| Formula | Space group | System | experiment | Method | Computed VBM–CBM gap [eV] |
|---|---|---|---|---|---|
| Al2NP | #31 | pressure: 3 GPa | - | DFT-HSE06 | 1.1 |
| Hf2SnSSe5 | #8 | under uniaxial strain of +1% in the [010] direction | - | r2SCANh | 0.8 |
| Ca3As2 | #164 | - | - | PBEsol+D3 | 1.1 |
| MoS2 | #136 | - | - | DFT-HSE06 | 0.0 |
| CdO | #225 | - | band gap 0.84 eV (rocksalt, 300 K, indirect) | DFT (LDA) | 0.0 |
| Sn2H3Br | #63 | - | - | DFT-HSE06 | 1.1 |
| Ta2WCB2 | #38 | - | - | OFR2 | 0.0 |
| Sr5MgO6 | C2/m | +3% biaxial strain in the (100) plane | - | DFT-PBEsol | 3.2 |